Computed values

With r²SCAN, we obtain for the recoil ejection of Br from the surface of clean Si(100)-p(2×2) buckled-dimer surface after addition of 5.1 HBr per nm² (outward normal impulse on an outermost bromine atom bound to 1 surface silicon atom, 1.18 nm² simulation cell at 0 K) (remark: Bader's method divides the host's own bonds unreliably) an average Bader charge on the bonded Si neighbours prior to recoil of 1.24 e.